Q: What does r2SCAN+rVV10 give for bis(1-dimethylamino-2-propoxo)copper adsorbed on clean (0001) facet of Ru (cell footprint 1.57 nm²) (remark: the adsorbed molecule has a nearly broken bond)?
A: The shortest copper–ruthenium distance, from the molecule to the surface is 2.44 Å, the shortest oxygen–ruthenium distance, from the molecule to the surface is 2.07 Å, the shortest nitrogen–ruthenium distance, from the molecule to the surface is 2.33 Å, the maximum relative elongation of the molecule's Cu–N bonds on adsorption is 158 % and the net Bader charge of the adsorbed molecule is -0.64 e.